Calculated properties

Crystal  Space group  System  Method  Remark  Electron band mass [m₀]
BaSrZnSeO6  F-43m, no. 216  -  HSE  -  0.23
SnGe2Se2Te  Cmc21  -  SCAN  -  0.22
Cs5CuSb2  R-3m, no. 166  -  GGA-PBEsol  -  0.20
Ba5SrTa2N6  Amm2  -  HSE  -  0.52
rubidium hexafluoridobromate(V)  R-3m, no. 166  -  HSE  doubtful: the result may have an error that comes from the set-up or the analysis  4.75
SrPbScBiO6  R3, no. 146  -  MVS  -  0.65
plumbous oxide  Pnma, no. 62  two-dimensional (2D) nanosheet, 1-layer-thick film  rev-vdW-DF2  -  0.32
thallium(I) hexafluoroantimonate  C2/m, no. 12  -  HSE  doubtful  0.92
Ga2SeSTe  Cc, no. 9  -  WC  -  0.35
BeTlCl3  C2/m  -  GGA-PBEsol  -  0.52
Ba2RaAl3Si3H3  R3  -  GGA-PBEsol  -  0.25
In2Ga2AlAs5  I-4m2, no. 119  -  r²SCAN  -  0.05